According to PET-OMAD-S (machine-learned potential), a (11-20)-oriented CdIn4As4Se surface (R3m, #160) (4.3 Å film) has a surface energy of 0.4 J/m2.

According to HSE06, a (100)-oriented RuRhNi2 surface (I-4m2, #119) (5.4 Å film) (remark: doubtful: it includes the strain energy of another functional's geometry) has a surface energy of 2.8 J/m2.

According to PBEsol, a (001)-oriented TiTa2Nb6 surface (C2/m, #12) (15.1 Å film) has a surface energy of 2.8 J/m2.

According to r²SCAN, a (100)-oriented Ni4Au3 surface (I4/mmm, #139) (4.1 Å film) (remark: doubtful: it includes the strain energy of another functional's geometry) has a surface energy of 1.5 J/m2.